Simulation summary

r²SCAN predicts that the neutral V$_\text{Hf}$ defect (site 1 of 2) in Hf$_3$Zr$_2$C$_4$N (R-3m, #166) (30-atom cell) (remark: doubtful: the cell's symmetry or starting geometry may have kept it from a lower structure) has a mean outward relaxation of the nearest neighbours around the defect of 0.135 Å and a displacement d$_{max}$ of the most displaced host atom of 0.138 Å.
GGA-PBEsol predicts that a neutral In vacancy in InMnTiS3 (Cmcm) (36-atom cell) (remark: not the ground state) has a mean outward relaxation of the nearest neighbours around the defect of -0.028 Å and a displacement d$_{max}$ of the most displaced host atom of 0.174 Å.
r²SCAN gives the neutral V$_\text{N}$ defect (next to 3 In, 2 Sc and 1 Y) in YScIn$_2$N$_4$ (P2/m, #10) (32-atom cell) a mean outward relaxation of the nearest neighbours around the defect of 0.018 Å and a displacement d$_{max}$ of the most displaced host atom of 0.149 Å.
r²SCAN+D3(BJ) gives a neutral Sn vacancy (site 1 of 2) in Sn2WMoS8 (P3m1) (36-atom cell) a mean outward relaxation of the nearest neighbours around the defect of -0.145 Å and a displacement d$_{max}$ of the most displaced host atom of 0.163 Å.
r²SCAN gives the neutral Zr$_\text{Y}$ defect in YZrB$_4$ (P6/mmm, #191) (24-atom cell) a mean outward relaxation of the nearest neighbours around the defect of -0.030 Å and a displacement d$_{max}$ of the most displaced host atom of 0.031 Å.
r²SCAN gives a neutral Sn-on-Al antisite in Hf5AlSn2 (C2/c) (32-atom cell) a mean outward relaxation of the nearest neighbours around the defect of 0.061 Å and a displacement d$_{max}$ of the most displaced host atom of 0.071 Å.
r²SCAN predicts that a neutral Pd-on-Mg antisite in MgPd2Ga (Fm-3m) (32-atom cell) has a mean outward relaxation of the nearest neighbours around the defect of 0.047 Å and a displacement d$_{max}$ of the most displaced host atom of 0.060 Å.
r²SCAN predicts that the neutral V$_\text{Al}$ defect (12-fold site) in Ca$_2$PdCuAl$_4$ (Amm2, #38) (32-atom cell) has a mean outward relaxation of the nearest neighbours around the defect of 0.000 Å and a displacement d$_{max}$ of the most displaced host atom of 0.157 Å.